DFT results

Q: What does HSE06//r²SCAN+rVV10 give for initially bare GaN(10-10), after adsorbing 2.0 HBr per nm² (0.99 nm² cell)?
A: The VBM of the upper half of the slab vs. vacuum is -7.17 eV and the lowest unoccupied eigenvalue of the upper half of the slab, aligned to the vacuum level is -4.18 eV.

Q: What does HSE06//r²SCAN+rVV10 give for Ge(111) with a full top-site H termination (one H per top Ge atom) after adsorbing 1.6 HF per nm² (cell area 1.25 nm²) (remark: a rebuilt layer, which a real surface needn't reach; r2SCAN+rVV10 missed its lab check on level shifts)?
A: The VBM of the upper half of the slab vs. vacuum is -5.31 eV and the lowest unoccupied eigenvalue of the upper half of the slab, aligned to the vacuum level is -4.10 eV.

Task: estimate the HSE06//r²SCAN+rVV10 result for I/Si(100), coverage 3.4 I nm⁻², adsorbed on the clean p(2×2) buckled-dimer reconstruction (cell area 1.18 nm²) (remark: r2SCAN+rVV10 missed its lab check on level shifts).
Answer: VBM of the upper half of the slab vs. vacuum -5.70 eV and lowest unoccupied eigenvalue of the upper half of the slab, aligned to the vacuum level -4.61 eV

Q: What does r²SCAN+rVV10 give for initially bare rutile SnO2(110), after replacing 7.0 O per nm² by S (cell area 1.29 nm²) (remark: sensitive to the slab's thickness)?
A: The VBM of the upper half of the slab vs. vacuum is -6.32 eV and the lowest unoccupied eigenvalue of the upper half of the slab, aligned to the vacuum level is -5.10 eV.